- the reaction cyclo[CCHCHCHCH]* → CHCHCHCHC* on Al/Ru-terminated RuAl(110): optB88-vdW//rev-vdW-DF2 (remark: not checked against measurements) energy of reaction with all species adsorbed separately -0.36 eV
- solid Os2(C5HF6N2)2(CO)6 (C5HF6N2 has SMILES FC(F)(F)c1cc(C(F)(F)F)[n-]n1), molecular solid, space group: P-421m, formula units per primitive cell: 2: r2SCAN-D4//rev-vdW-DF2 (remark: the same calculation in rev-vdW-DF2 missed its lab check on differences between like compounds; melting and decomposition are ignored; this method overstates metal-organics' vapor pressures, on average over tenfold) decadic logarithm of the saturation pressure p_sat in Pa at 75 °C 0.0, decadic logarithm of the saturation pressure p_sat in Pa at 125 °C 2.3, decadic logarithm of the saturation pressure p_sat in Pa at 175 °C 4.0
- Si substituted for one Ti atom 4.2 Å below the TiN(100) surface: RPBE on rescaled rev-vdW-DF2 geometries (remark: the same calculation in rev-vdW-DF2 missed its lab check on pure metals; run without spin, though it may be magnetic) Si_Ti defect formation energy with chemical potentials from solid Si and solid Ti 3.72 eV
- amorphous oxide of Ga and Zn in the atomic ratio 2:1, O atom (neighbours Ga at 1.84 Å (which has 5 O), Ga at 1.89 Å (5 O), Zn at 1.94 Å (5 O)), quenched structure 5, no defects, broadening of 1 eV, energy axis shifted so the ZnO peak matches experiment: r2SCAN with a full core hole (remark: not checked against measurements; a learned potential made the glass) O K-edge XANES peak height (absolute cross section, peak 1 of 3) 1.41 Mb, O K-edge XANES peak height (absolute cross section, 2nd of 3 peaks) 0.79 Mb, σ_peak (O K-edge XAS, peak 3 of 3) 0.50 Mb
- Al(C₂H₅)₃F on Al-terminated ZrAl₃(110) with the ZrAl₃-type (D0₂₃) structure: rev-vdW-DF2 net Bader charge of the adsorbate -0.98 e, adsorption-induced work function change at a coverage of one adsorbate per 1.47 nm² 0.17 eV, highest harmonic wavenumber of the adsorbate 3004 1/cm
- OH-terminated amorphous HfO₂ (6.7 OH/nm²), reaction O-H* + Zr(NMe2)4 → O-Zr(NMe2)3* + HNMe2 (first ligand exchange), in-plane supercell area 1.19 nm²: r2SCAN+rVV10 (remark: one patch of a glass that a learned potential made) Zr-O internuclear distance across the new bond in the optimized product structure 2.13 Å
- cassiterite (SnO₂), C-for-O substitution (CO), net magnetization 0 μB (q = +4), 1 μB (q = +3), metastable geometry for q = +3: DFT-r2SCAN (remark: it has rearranged away from the named sites; one charge is never the lowest (negative U); the same atoms are lower as another defect; from an extrapolated curve; such barriers missed their lab check, and real ones can be far lower) classical electron trapping barrier from configuration-coordinate potential energy curves, defect charge +4 before capture 0.01 eV, Marcus activation energy for electron capture by the defect in charge state +4 0.02 eV, Marcus barrier for hole capture in charge state +3 0.22 eV
- aqueous cleavage of the Ge-O bond of Ge(GeH3)3-OH (a cluster model of germanium) by acid hydrolysis with H3O⁺, associative attack at 1 molar etchant, with 3 more water molecules included explicitly: LC-ωPBE-D3(BJ)/SMD//B3LYP-D4 (remark: this method missed its lab check) Gibbs energy change ΔG for forming the prereaction complex from the separated reactants at 25 °C 15.7 kJ mol⁻¹, ΔG‡(TS1) vs. separated reactants (Ge–O formation + H transfer, 25 °C) 28.9 kJ mol⁻¹, relative Gibbs energy of the intermediate adduct (25 °C, separated reactants taken as zero) 15.4 kJ mol⁻¹, relative Gibbs energy of the post-reaction complex (25 °C, separated reactants as zero) 13.6 kJ mol⁻¹
- Hf diffusion along the coincidence interface of Cu(111) with bcc Ta(110), matched at 14:10 surface cells, rotated by 10.2°, Ta strained by 3.1% and -2.7%: DFT-PBEsol (remark: the same calculation in r2SCAN missed its lab check; an idealized interface) energy penalty for substitutional occupancy by Hf relative to its most stable state there 0.00 eV, excess energy of the Hf_Cu–V_Cu defect complex over the most favorable Hf state there 0.02 eV
- HfZrO₄ [Pc], complex of a Sr-for-Hf substitution and a Sr-for-Hf substitution (SrHf–SrHf), polar orthorhombic phase, Hf and Zr in alternate (001) planes, charge -1, spin 1/2, about C1 symmetry, nucleus: O with 1 O at 2.06 Å, 1 Hf at 2.11 Å, 1 Zr at 2.11 Å and 1 Sr at 2.28 Å, with the most spin: DFT-HSE06 (remark: this charge is never the stable one) isotropic ¹⁷O HFCC -62.8 MHz, anisotropic part b of the ¹⁷O hyperfine interaction (A∥ = a_iso + 2b) -94.9 MHz, e²qQ/h for ¹⁷O -9.46 MHz, asymmetry parameter η 0.38, local spin population from Voronoi analysis 0.583 electrons, s contribution to the site's PAW-sphere spin magnetisation 0.012 electrons
- α-Ga2O3 (R-3c) with Hf on 3.12% of the Ga sites (1.3×10²¹ cm⁻³), periodic array of neutral dopants, at the undoped r2SCAN lattice, no spin-orbit coupling: HSE06 on r2SCAN geometries (remark: not checked against measurements) penetration of the Fermi level into the rigid conduction band of the undoped host filled with as many electrons 1.294 eV, g(E_F) of the undoped host in the rigid-band model at equal electron concentration 1.9e+21 per eV per cm³
- MoSi₂, step running along the [3-31] direction on the (110) facet, C11b structure, unreconstructed, one-layer-high step edge: r2SCAN+rVV10 on rescaled PBEsol geometries (remark: this method missed its lab check; not converged with the slab's thickness or the k-mesh) step energy anisotropy β(this step)/β(step ∥ [1-10]) 2.24
- reaction Ir(C2H4)2(acac)* → Ir(CH3C(O)CHC(CH2)O)(C2H4)2* + H* on Ir(100), acac: acetylacetonate: harmonic transition-state theory on RPBE//rev-vdW-DF2 (remark: it probably has a faster way to split) log10 of the forward rate constant in s⁻¹ at 200 °C 6.3, log10 of the forward rate constant in s⁻¹ at 300 °C 7.4, log10 of the forward rate constant in s⁻¹ at 400 °C 8.3, common logarithm of the reaction probability per molecule striking the surface from the gas at 300 °C -6.5
- the reaction RuCl2(CO)3* + H* → RuCl(CO)3* + HCl* on Ru/Si-terminated CsCl-type RuSi(110) precovered with 10.3 H per nm², 0.97 nm² cell: optB88-vdW//rev-vdW-DF2 (remark: the same calculation in rev-vdW-DF2 missed its lab check on clean surfaces' barriers; the clean surface was searched harder than the layer) E_TS(covered) − E_TS(clean), both relative to the gas phase 1.60 eV
- (-111)-oriented monoclinic ZrO₂ after surface hydroxylation (4.5 × 10¹⁴ OH/cm² in bridging sites), surface O atom (bonded to 3 Zr, and to C of the adsorbate; 0.6 Å below the adsorbate-free surface's top heavy atom) beside intact adsorbed hexafluorobutadiene, at a coverage of 0.75/nm²: r2SCAN on r2SCAN+rVV10 geometries ground-state Bader charge of O -1.32 e, atoms-in-molecules (AIM) charge on O with the core vacancy present and its charge counted -0.77 e
- aqueous cleavage of the Si-Si bond of SiH(OSiH3)(SiH3)-SiH3 (a cluster model of silicon's native oxide) by water (helped by NH3), associative attack at 1 molar etchant, with 3 more water molecules included explicitly: ωB97M-V/C-PCM//B3LYP-D4 (remark: this method missed its lab check; the change with temperature is unreliable) log10 of the Eyring rate constant per bond (s⁻¹) at 80 °C and 1 M etchant 2.2